Task: estimate the the RPA on a reaction (on r2SCAN's orbitals, with some energies from r2SCAN+rVV10) result for HfZr3Se6 in C2/m (remark: from its rivals).
Answer: average discharge voltage to a 0.05 V cutoff vs. Li metal (RPA) 0.92 V